Computed values

Si2CGe (Pmn21) / PET-OMat-S (machine-learned potential) / V/N: 15.1 Å³ per atom